* exit-channel complex of the gas-phase ZrF4 + SiHCl3 → Zr(SiCl3)F3 + HF silylation, singlet state: ωB97X-D3(BJ) scissile Zr–F bond distance 2.33 angstrom, Zr-F MBO (bond broken on reaction) 0.25, scissile H–Si bond distance 2.70 angstrom, H-Si MBO (bond broken on reaction) 0.00, r(Zr–Si) for the bond made in the reaction 2.76 angstrom, MBO of the Zr–Si bond that forms in the reaction 0.78